Y₃LiS₃TeSe (P6̄, hexagonal)
functional: PBEsol
crystallographic density Dx: 2.999 g/cm^3
mean NN distance: 2.511 Å
lattice parameter along the a axis: 9.308 Å
unit-cell parameter c: 4.254 Å
average bond length from Se to its 3 closest atoms: 2.733 Å
average bond length from Te to its 3 closest atoms: 2.980 Å

L12 ScPd3 (Pm-3m), neutral Pd vacancy, 32-atom cell
functional: PBE
remark: doubtful
near-Fermi-level density of states (DOS, window half-width ≈ 0.4 eV): 0.500 states/eV per atom